Relaxed structures from a DFT study of a Si dangling bond (backed by two Si and one O) near the interface of Al2O3 on Si(001)

They can include metastable forms and reference structures, such as a clean host or a free molecule. Learned potentials proposed many of the starting structures, and made any amorphous part.

A reaction's end (Al54H5O93Si104, charge -1), relaxed in r2SCAN:
256
Lattice="10.8885 0 0 0 10.8885 0 0.0498 0.3116 31.9149" pbc="T T T"
O 1.442 4.241 0.019
O 4.033 7.089 0.094
Si 8.363 2.575 0.548
Si 0.232 5.294 0.524
Si 5.103 5.918 0.531
Si 6.001 10.423 0.492
Si 7.729 8.756 0.634
Si 10.69 0.434 0.682
Si 2.553 3.189 0.69
Si 3.043 8.251 0.709
Si 6.86 1.33 1.835
Si 1.379 6.96 1.8
Si 6.799 6.969 1.839
Si 9.56 4.161 1.871
Si 9.486 9.691 1.877
Si 1.425 1.549 1.954
Si 4.095 4.34 1.975
Si 4.309 9.674 1.997
Si 5.502 2.831 3.137
Si 2.837 0.153 3.227
Si 8.198 5.584 3.161
Si 0.029 8.31 3.166
Si 8.201 0.132 3.345
Si 10.888 2.853 3.322
Si 2.702 5.658 3.308
Si 5.537 8.265 3.374
Si 6.84 4.203 4.529
Si 1.412 9.672 4.542
Si 4.148 1.537 4.595
Si 1.375 4.248 4.642
Si 9.553 6.955 4.557
Si 9.558 1.496 4.683
Si 4.099 6.955 4.674
Si 6.876 9.64 4.707
Si 5.483 5.543 5.938
Si 0.07 0.12 5.96
Si 5.482 0.159 5.987
Si 2.763 2.873 5.965
Si 8.172 2.884 5.97
Si 0.013 5.615 5.972
Si 2.74 8.339 5.977
Si 8.243 8.279 6.012
Si 1.408 1.495 7.33
Si 4.122 4.222 7.328
Si 9.535 4.244 7.322
Si 6.84 6.902 7.315
Si 1.392 6.97 7.341
Si 4.104 9.687 7.339
Si 9.609 9.665 7.34
Si 6.839 1.516 7.358
Si 5.473 8.275 8.646
Si 8.23 0.134 8.683
Si 2.761 0.152 8.717
Si 5.461 2.873 8.704
Si 10.887 2.857 8.652
Si 2.762 5.59 8.677
Si 8.204 5.59 8.714
Si 0.056 8.329 8.721
Si 1.35 4.229 9.989
Si 6.87 9.606 9.987
Si 4.118 1.511 10.072
Si 9.558 1.509 10.079
Si 6.838 4.229 10.061
Si 4.133 6.938 10.056
Si 9.567 6.982 10.06
Si 1.399 9.685 10.103
Si 5.548 0.124 11.311
Si 2.7 2.874 11.35
Si 8.167 2.862 11.436
Si 0.041 5.611 11.367
Si 5.537 5.624 11.435
Si 2.772 8.292 11.424
Si 8.212 8.318 11.433
Si 0.027 0.161 11.476
Si 4.104 4.213 12.631
Si 9.52 4.305 12.715
Si 4.211 9.681 12.665
Si 6.847 1.414 12.769
Si 1.396 1.553 12.814
Si 1.388 6.931 12.786
Si 9.525 9.691 12.849
Si 6.909 6.97 12.865
Si 4.791 2.179 13.517
Si 2.919 0.166 14.027
Si 2.834 5.53 14.016
Si 10.827 2.96 14.05
Si 5.543 8.429 14.103
Si 8.306 5.618 14.243
Si 10.894 8.295 14.152
Si 8.16 0.165 14.268
H 6.006 3.576 14.818
Si 4.171 6.98 15.271
Si 1.475 9.682 15.318
Si 1.442 4.194 15.352
Si 9.509 1.665 15.526
Si 4.099 1.46 15.636
Si 6.948 4.328 15.691
Si 9.627 6.988 15.685
Si 6.778 9.721 15.705
Si 0.467 0.578 16.391
Si 2.141 2.275 16.55
Si 2.682 8.151 16.609
Si 0.535 5.823 16.747
Si 5.721 6.004 16.712
Si 8.009 8.174 17.029
Si 5.616 0.459 17.105
Si 8.014 2.736 17.089
O 1.598 7.02 17.183
O 6.858 7.03 17.364
O 6.99 1.41 17.541
H 0.169 0.294 17.829
H 4.911 5.496 17.836
O 3.596 8.733 17.803
O 2.159 2.378 18.222
O 0.433 5.056 18.2
O 8.564 8.823 18.398
O 8.368 3.317 18.537
O 5.227 0.387 18.76
Al 1.053 3.637 19.233
Al 1.607 0.866 19.26
O 1.513 10.039 19.302
Al 7.032 0.898 19.423
Al 3.728 8.285 19.459
O 8.791 0.621 19.635
O 2.496 4.675 19.608
O 5.423 7.621 19.642
O 0.349 2.062 19.707
Al 1.163 6.061 19.734
O 5.425 4.7 19.849
O 7.931 5.612 19.871
Al 6.267 6.16 20.044
O 2.254 7.482 20.02
Al 8.665 9.653 19.952
O 10.697 7.224 20.093
Al 7.662 3.778 20.169
O 6.599 2.307 20.339
Al 4.435 0.23 20.419
Al 0.867 8.79 20.363
O 6.927 10.177 20.355
O 2.89 1.075 20.497
Al 9.842 1.61 20.648
Al 3.905 4.433 20.579
O 0.262 4.7 20.567
Al 9.14 6.627 20.707
O 4.282 9.423 20.707
O 10.186 9.639 20.83
Al 6.02 8.736 20.977
O 8.099 8.107 21.091
O 9.094 3.142 21.206
O 4.132 3.043 21.645
O 6.136 6.601 21.806
O 5.235 0.74 21.932
Al 2.793 1.925 22.048
O 3.421 5.505 22.013
O 10.616 0.94 22.072
Al 5.857 2.507 22.075
O 6.944 4.056 22.075
Al 10.453 4.425 22.147
O 1.394 9.219 22.128
O 9.099 5.695 22.248
O 1.509 3.139 22.372
Al 10.661 10.042 22.533
O 6.219 9.138 22.747
Al 4.673 6.466 22.758
O 7.378 1.669 22.928
Al 8.225 8.441 22.887
Al 6.679 10.933 22.907
Al 8.336 3.12 22.999
Al 2.185 4.655 22.978
O 0.731 5.611 23.062
Al 7.237 5.58 23.102
O 10.011 8.31 23.196
O 2.177 0.921 23.343
O 3.997 7.96 23.273
O 8.358 10.212 23.265
Al 2.443 8.763 23.417
Al 0.427 1.816 23.535
O 10.079 3.179 23.486
O 5.304 2.735 23.978
O 5.495 5.577 24.007
Al 10.915 6.991 23.953
O 7.669 7.154 23.966
O 7.954 4.353 24.327
Al 4.996 9.182 24.278
O 10.762 10.819 24.266
O 2.999 4.122 24.427
O 5.75 10.83 24.509
O 1.48 7.839 24.586
Al 4.759 4.207 24.713
O 3.217 9.772 24.714
Al 9.141 10.482 24.848
Al 2.161 0.448 25.092
Al 5.087 1.424 25.094
O 1.048 2.057 25.32
O 10.261 6.162 25.367
Al 8.88 5.068 25.601
Al 7.407 7.681 25.649
O 3.459 1.578 25.713
O 5.72 8.294 25.654
O 8.56 9.048 25.719
Al 2.324 3.167 25.863
O 8.569 0.614 26.194
Al 2.007 8.437 26.209
O 1.452 10.219 26.442
O 4.493 4.341 26.492
O 1.857 4.922 26.544
O 7.729 6.104 26.453
O 5.885 2.019 26.571
O 9.88 4.228 26.821
O 3.478 7.438 26.765
Al 0.291 5.745 26.92
Al 3.395 5.704 27.07
Al 7.365 1.374 27.182
O 0.807 7.521 27.193
Al 5.193 8.112 27.422
Al 8.234 9.753 27.379
O 2.734 2.9 27.747
Al 4.728 2.862 27.681
O 7.253 8.293 27.701
Al 0.417 10.863 27.743
Al 9.682 2.979 27.999
O 9.946 9.724 27.968
O 7.97 2.653 28.179
Al 7.62 6.592 28.179
O 7.057 10.892 28.222
O 10.62 1.518 28.339
O 5.657 6.541 28.264
O 4.683 9.43 28.376
O 9.443 6.887 28.534
Al 10.649 8.131 28.493
O 0.526 5.228 28.687
O 4.431 1.354 28.775
Al 1.912 4.194 28.901
O 3.32 5.281 28.854
O 1.803 10.938 28.934
Al 2.702 1.541 28.955
O 5.604 3.776 28.956
Al 5.455 10.755 29.122
O 7.964 5.225 29.296
Al 5.007 5.4 29.421
Al 7.286 3.638 29.532
Al 9.817 5.409 29.621
O 9.913 3.516 29.685
O 1.644 2.685 29.903
O 0.574 8.575 29.895
Al 10.847 2.071 30.191
Al 1.407 9.94 30.38
O 5.703 10.917 30.837
O 0.394 0.423 31.031
O 5.536 5.553 31.035
O 7.537 3.154 31.15
O 10.289 6.02 31.167
H 8.193 8.691 31.161
H 3.424 2.877 31.527
O 2.638 9.618 31.492
O 9.783 1.98 31.875

A reaction's end (Al54H5O93Si104, charge -1), relaxed in r2SCAN:
256
Lattice="10.8885 0 0 0 10.8885 0 0.0498 0.3116 31.9149" pbc="T T T"
O 1.421 4.227 0.074
O 4.014 7.096 0.12
Si 8.351 2.584 0.543
Si 0.215 5.289 0.541
Si 5.086 5.92 0.533
Si 5.994 10.425 0.497
Si 7.724 8.756 0.646
Si 10.681 0.454 0.674
Si 2.543 3.176 0.705
Si 3.024 8.255 0.734
Si 6.855 1.335 1.841
Si 1.366 6.955 1.818
Si 6.788 6.968 1.846
Si 9.542 4.162 1.886
Si 9.486 9.699 1.877
Si 1.414 1.542 1.971
Si 4.091 4.333 1.982
Si 4.304 9.675 2.011
Si 2.828 0.148 3.243
Si 5.502 2.833 3.155
Si 8.187 5.586 3.173
Si 0.019 8.312 3.178
Si 8.196 0.132 3.348
Si 10.878 2.851 3.33
Si 2.695 5.651 3.316
Si 5.532 8.263 3.383
Si 4.144 1.531 4.605
Si 6.842 4.208 4.552
Si 9.545 6.954 4.569
Si 1.406 9.665 4.56
Si 9.553 1.492 4.691
Si 1.371 4.24 4.651
Si 4.095 6.949 4.681
Si 6.874 9.637 4.713
Si 0.06 0.117 5.973
Si 5.479 0.15 5.996
Si 2.759 2.867 5.975
Si 8.18 2.881 5.988
Si 0.009 5.606 5.98
Si 5.481 5.55 5.958
Si 2.737 8.326 5.99
Si 8.236 8.277 6.024
Si 1.404 1.487 7.342
Si 4.125 4.214 7.334
Si 9.549 4.235 7.348
Si 6.839 6.91 7.344
Si 6.84 1.508 7.364
Si 1.389 6.954 7.351
Si 4.104 9.672 7.352
Si 9.601 9.657 7.354
Si 2.747 0.128 8.72
Si 8.227 0.133 8.701
Si 0.023 2.849 8.694
Si 5.469 2.869 8.711
Si 2.771 5.578 8.689
Si 8.2 5.577 8.726
Si 0.049 8.312 8.726
Si 5.476 8.291 8.694
Si 1.397 4.215 10.036
Si 6.86 9.65 10.048
Si 4.113 1.494 10.051
Si 9.564 1.492 10.1
Si 6.843 4.211 10.081
Si 4.131 6.921 10.076
Si 9.561 6.967 10.067
Si 1.393 9.658 10.108
Si 5.513 0.153 11.379
Si 2.733 2.832 11.396
Si 0.044 5.596 11.38
Si 2.762 8.272 11.435
Si 0.023 0.121 11.486
Si 8.173 2.842 11.458
Si 5.528 5.589 11.455
Si 8.202 8.304 11.454
Si 4.15 4.155 12.706
Si 9.545 4.276 12.725
Si 4.184 9.655 12.697
Si 1.397 1.498 12.822
Si 6.821 1.462 12.848
Si 1.384 6.91 12.798
Si 6.899 6.94 12.868
Si 9.516 9.663 12.869
Si 2.823 5.5 14.034
Si 10.838 2.919 14.076
Si 5.523 8.376 14.132
Si 2.846 10.963 14.071
Si 5.431 2.833 14.175
Si 8.266 5.549 14.244
Si 10.882 8.255 14.178
Si 8.148 11.026 14.291
Si 4.154 6.929 15.311
Si 1.445 4.159 15.384
Si 1.425 9.658 15.391
Si 9.477 1.659 15.548
Si 6.789 4.2 15.521
Si 4.089 1.426 15.572
Si 9.613 6.919 15.7
Si 6.771 9.657 15.723
Si 0.424 0.58 16.443
Si 2.144 2.238 16.588
Si 2.67 8.123 16.644
Si 5.621 5.815 16.737
Si 0.529 5.773 16.786
Si 8.039 8.138 17.045
Si 5.59 0.381 17.117
Si 7.886 2.732 17.052
O 1.565 7.001 17.182
O 6.933 6.904 17.346
O 6.961 1.337 17.512
O 3.583 8.721 17.819
H 0.102 0.287 17.864
H 4.559 2.834 17.923
H 4.939 3.474 17.981
O 2.202 2.316 18.249
O 0.463 5 18.228
O 8.545 8.799 18.423
O 8.141 3.387 18.476
O 5.195 0.312 18.741
Al 6.298 6.125 19.055
Al 1.653 0.836 19.348
Al 1.16 3.613 19.285
O 1.486 10.026 19.275
Al 7.02 0.889 19.438
Al 3.778 8.23 19.473
O 8.783 0.643 19.636
O 2.606 4.684 19.559
O 5.457 7.571 19.552
O 0.39 2.053 19.744
O 7.916 5.708 19.709
Al 1.193 6.054 19.747
O 5.607 4.706 19.839
O 2.258 7.478 20
Al 8.641 9.683 19.983
O 10.689 7.199 20.071
Al 7.44 3.892 20.163
O 6.554 2.275 20.352
Al 0.86 8.777 20.356
O 6.88 10.171 20.367
O 2.979 0.99 20.519
Al 4.036 4.486 20.546
Al 4.524 10.986 20.472
Al 9.82 1.668 20.649
O 0.404 4.664 20.608
Al 9.054 6.695 20.62
O 4.333 9.298 20.769
O 10.192 9.653 20.82
Al 6.109 8.489 21.042
O 9.034 3.211 21.124
O 8.103 8.176 21.104
O 4.192 3.071 21.588
O 6.13 6.763 21.871
O 5.196 0.734 22.003
O 3.448 5.521 21.978
O 10.573 0.967 22.093
Al 2.946 1.876 22.059
Al 5.861 2.501 22.087
O 6.906 4.085 22.062
Al 10.383 4.534 22.086
O 9.047 5.753 22.144
O 1.398 9.208 22.109
O 1.636 3.086 22.371
Al 10.673 10.051 22.534
Al 4.676 6.505 22.749
O 6.279 9.161 22.8
O 7.378 1.698 22.926
Al 8.332 3.167 22.941
Al 2.188 4.668 22.919
Al 8.227 8.476 22.922
Al 6.698 10.943 22.946
O 0.723 5.631 23.026
Al 7.194 5.654 23.039
O 10.016 8.318 23.185
O 2.203 0.879 23.301
O 3.992 7.985 23.307
O 8.408 10.254 23.301
Al 0.508 1.94 23.411
O 10.104 3.257 23.372
Al 2.438 8.78 23.419
Al 0.038 7.01 23.941
O 5.256 2.735 23.971
O 5.487 5.592 23.999
O 7.721 7.16 23.995
O 7.972 4.397 24.272
Al 5.008 9.184 24.291
O 10.865 10.725 24.29
O 2.975 4.195 24.428
O 5.739 10.839 24.54
O 1.483 7.835 24.582
Al 4.744 4.229 24.692
O 3.175 9.751 24.774
Al 9.222 10.476 24.872
Al 2.047 0.43 25.046
Al 5.027 1.421 25.088
O 1.011 2.105 25.227
O 10.276 6.173 25.354
Al 8.874 5.097 25.568
O 3.391 1.569 25.669
Al 7.425 7.695 25.657
O 5.738 8.305 25.672
O 8.589 9.056 25.746
Al 2.317 3.155 25.812
O 8.606 0.626 26.201
Al 2.03 8.478 26.184
O 4.507 4.355 26.479
O 7.741 6.12 26.466
O 1.429 10.244 26.478
O 5.855 2.01 26.558
O 1.853 4.897 26.615
O 9.868 4.247 26.803
O 3.487 7.452 26.764
Al 0.283 5.773 26.911
Al 3.416 5.719 27.048
Al 7.357 1.38 27.145
O 0.817 7.545 27.186
Al 5.2 8.127 27.43
Al 8.243 9.765 27.394
O 2.756 2.881 27.706
Al 4.734 2.881 27.673
O 7.257 8.313 27.725
Al 0.412 10.874 27.773
Al 9.667 2.994 27.974
O 9.944 9.742 28.015
O 7.956 2.663 28.153
Al 7.624 6.61 28.186
O 7.056 10.913 28.213
O 10.626 1.545 28.33
O 5.665 6.555 28.274
O 4.685 9.437 28.398
Al 10.666 8.143 28.497
O 9.442 6.915 28.558
O 0.502 5.253 28.686
O 4.441 1.372 28.791
Al 1.905 4.216 28.765
O 3.328 5.286 28.83
Al 2.711 1.564 28.944
O 5.611 3.787 28.954
O 1.806 10.963 28.96
Al 5.461 10.772 29.117
O 7.961 5.24 29.306
Al 5.005 5.406 29.412
Al 7.296 3.644 29.518
Al 9.813 5.424 29.62
O 9.886 3.524 29.675
O 1.647 2.737 29.857
O 0.592 8.583 29.907
Al 10.864 2.106 30.16
Al 1.41 9.959 30.389
O 5.707 10.916 30.844
O 0.393 0.455 31.03
O 5.509 5.56 31.039
O 7.522 3.163 31.15
O 10.278 6.012 31.184
H 8.19 8.687 31.176
H 3.395 2.853 31.538
O 2.608 9.64 31.543
O 9.775 2.002 31.889

A reaction's end (Al54H5O93Si104, charge -1), relaxed in HSE06:
256
Lattice="10.8885 0 0 0 10.8885 0 0.0498 0.3116 31.9149" pbc="T T T"
O 1.442 4.238 0.075
O 4.04 7.095 0.122
Si 0.235 5.293 0.542
Si 5.114 5.926 0.537
Si 6.016 10.426 0.51
Si 8.38 2.582 0.556
Si 10.708 0.458 0.685
Si 2.562 3.189 0.708
Si 3.044 8.251 0.725
Si 7.75 8.77 0.659
Si 6.884 1.335 1.848
Si 1.391 6.957 1.817
Si 6.815 6.977 1.845
Si 9.57 4.166 1.889
Si 9.512 9.706 1.889
Si 1.442 1.554 1.973
Si 4.121 4.338 1.98
Si 4.32 9.677 2.004
Si 2.861 0.161 3.239
Si 5.536 2.843 3.153
Si 8.219 5.599 3.169
Si 0.054 8.322 3.178
Si 0.024 2.863 3.33
Si 2.729 5.66 3.312
Si 8.229 0.143 3.353
Si 5.56 8.274 3.375
Si 6.878 4.22 4.544
Si 4.181 1.542 4.6
Si 1.407 4.251 4.645
Si 9.58 6.964 4.563
Si 1.443 9.677 4.553
Si 9.592 1.504 4.685
Si 4.129 6.96 4.672
Si 6.905 9.645 4.705
Si 5.521 5.568 5.945
Si 0.103 0.132 5.963
Si 5.521 0.165 5.986
Si 2.8 2.882 5.965
Si 8.225 2.898 5.972
Si 0.05 5.621 5.969
Si 2.779 8.343 5.977
Si 8.275 8.291 6.013
Si 1.448 1.504 7.329
Si 6.893 1.523 7.342
Si 4.17 4.231 7.318
Si 9.592 4.248 7.332
Si 6.879 6.927 7.331
Si 1.435 6.97 7.333
Si 4.147 9.688 7.337
Si 9.645 9.672 7.337
Si 2.797 0.148 8.702
Si 8.28 0.154 8.682
Si 0.069 2.868 8.676
Si 5.529 2.89 8.678
Si 2.821 5.601 8.668
Si 8.246 5.594 8.703
Si 0.099 8.33 8.702
Si 5.522 8.314 8.68
Si 4.182 1.517 10.01
Si 1.449 4.237 10.007
Si 9.61 6.982 10.032
Si 6.912 9.675 10.027
Si 9.616 1.511 10.083
Si 6.891 4.232 10.058
Si 4.178 6.946 10.06
Si 1.438 9.681 10.083
Si 2.806 2.853 11.341
Si 0.095 5.62 11.346
Si 5.578 0.194 11.352
Si 8.222 2.867 11.432
Si 5.58 5.613 11.432
Si 2.81 8.303 11.413
Si 8.264 8.325 11.414
Si 0.081 0.142 11.465
Si 4.196 4.178 12.676
Si 9.633 4.267 12.687
Si 4.249 9.691 12.656
Si 1.494 1.521 12.762
Si 6.891 1.485 12.835
Si 1.426 6.938 12.767
Si 6.969 6.96 12.83
Si 9.556 9.687 12.835
Si 10.906 2.865 14.016
Si 2.861 5.526 13.998
Si 2.917 10.995 14.044
Si 5.481 2.866 14.146
Si 0.037 8.29 14.146
Si 5.603 8.428 14.074
Si 8.372 5.578 14.187
Si 8.268 0.206 14.272
Si 4.163 7.03 15.225
Si 1.456 4.189 15.32
Si 6.859 4.271 15.434
Si 1.449 9.725 15.35
Si 9.447 1.834 15.533
Si 4.133 1.48 15.564
Si 9.642 6.965 15.674
Si 6.838 9.715 15.669
Si 0.418 0.685 16.307
Si 2.161 2.291 16.53
Si 5.717 5.972 16.583
Si 2.671 8.172 16.584
Si 0.548 5.802 16.732
Si 8.008 8.14 17.008
Si 5.594 0.373 17.101
O 1.604 7.016 17.108
O 6.875 6.961 17.254
Si 7.039 2.996 17.356
O 7 1.271 17.521
H 5.571 3.159 17.666
H 4.977 5.402 17.73
H 0.236 0.354 17.766
O 3.577 8.725 17.792
O 2.145 2.358 18.203
O 0.466 5.063 18.203
O 8.516 8.773 18.405
O 7.973 3.428 18.563
O 5.167 0.339 18.737
Al 1.57 0.841 19.234
Al 1.06 3.613 19.224
O 1.476 10.014 19.305
Al 7.01 0.877 19.426
Al 3.688 8.284 19.449
O 2.495 4.647 19.629
O 5.388 7.619 19.627
O 8.758 0.608 19.657
O 0.326 2.051 19.698
Al 1.139 6.029 19.755
O 5.437 4.683 19.907
O 7.883 5.641 19.922
Al 8.627 9.639 19.948
O 2.221 7.462 20
Al 6.233 6.18 20.052
O 10.672 7.187 20.126
Al 7.473 3.799 20.239
O 6.881 10.162 20.348
Al 4.418 0.214 20.414
O 6.506 2.233 20.395
Al 0.832 8.765 20.361
O 2.866 1.054 20.476
Al 9.806 1.622 20.639
Al 3.895 4.403 20.605
O 0.259 4.651 20.573
Al 9.094 6.641 20.727
O 4.248 9.406 20.707
O 10.15 9.609 20.826
Al 5.98 8.726 20.984
O 8.056 8.115 21.109
O 9.01 3.137 21.185
O 4.095 3.015 21.668
O 6.087 6.613 21.813
O 5.159 0.701 21.977
Al 2.777 1.866 22.046
O 3.393 5.475 22.032
O 10.573 0.926 22.059
Al 5.799 2.459 22.119
O 6.881 4.036 22.1
Al 10.392 4.424 22.131
O 1.353 9.186 22.127
O 9.062 5.694 22.26
O 1.505 3.082 22.409
Al 10.63 10.028 22.522
Al 4.634 6.454 22.768
O 6.18 9.125 22.759
Al 8.184 8.437 22.9
Al 6.63 10.912 22.93
O 7.321 1.654 22.962
Al 8.295 3.1 22.987
Al 2.148 4.618 22.983
O 0.696 5.581 23.053
Al 7.203 5.572 23.114
O 9.971 8.297 23.202
O 2.141 0.855 23.326
O 3.958 7.948 23.28
O 8.312 10.203 23.28
O 10.043 3.163 23.448
Al 2.401 8.743 23.417
Al 0.408 1.81 23.501
Al 10.881 6.969 23.939
O 5.256 2.72 24
O 5.465 5.564 24.009
O 7.634 7.145 23.976
O 7.936 4.343 24.325
Al 4.955 9.158 24.291
O 10.732 10.8 24.256
O 2.959 4.141 24.462
O 5.698 10.805 24.528
O 1.445 7.808 24.578
Al 4.727 4.2 24.72
O 3.16 9.72 24.749
Al 9.118 10.462 24.847
Al 2.099 0.42 25.079
Al 5.047 1.402 25.107
O 1.02 2.045 25.293
O 10.254 6.136 25.364
Al 8.863 5.057 25.598
O 3.413 1.541 25.686
Al 7.384 7.675 25.66
O 5.694 8.281 25.664
O 8.545 9.031 25.72
Al 2.314 3.119 25.852
O 8.531 0.582 26.202
Al 1.991 8.436 26.187
O 1.411 10.212 26.45
O 4.499 4.34 26.497
O 7.725 6.1 26.458
O 5.85 1.993 26.583
O 1.844 4.869 26.637
O 9.859 4.218 26.821
O 3.457 7.428 26.768
Al 0.267 5.744 26.924
Al 3.405 5.697 27.073
Al 7.338 1.358 27.192
O 0.789 7.516 27.181
Al 5.181 8.109 27.434
Al 8.218 9.752 27.37
O 2.765 2.863 27.718
Al 4.73 2.863 27.7
O 7.236 8.287 27.691
Al 0.4 10.856 27.762
Al 9.659 2.976 28.003
O 9.925 9.724 27.967
O 7.95 2.642 28.181
Al 7.613 6.59 28.179
O 7.045 10.881 28.236
O 10.607 1.519 28.34
O 5.648 6.537 28.268
O 4.684 9.419 28.403
Al 10.637 8.135 28.483
O 9.425 6.9 28.556
O 0.494 5.24 28.69
O 4.433 1.352 28.81
Al 1.896 4.203 28.778
O 3.323 5.266 28.846
O 1.798 10.952 28.939
Al 2.705 1.548 28.957
O 5.609 3.775 28.972
Al 5.453 10.746 29.144
O 7.961 5.224 29.297
Al 5.001 5.395 29.425
Al 7.293 3.637 29.544
Al 9.81 5.415 29.631
O 9.892 3.514 29.685
O 1.639 2.723 29.852
O 0.567 8.608 29.871
Al 10.861 2.089 30.177
Al 1.409 9.952 30.383
O 5.72 10.908 30.857
O 0.416 0.452 31.039
O 5.529 5.568 31.037
O 7.546 3.169 31.167
O 10.296 6.007 31.181
H 8.22 8.708 31.191
H 3.398 2.872 31.527
O 2.616 9.606 31.512
O 9.8 1.998 31.888
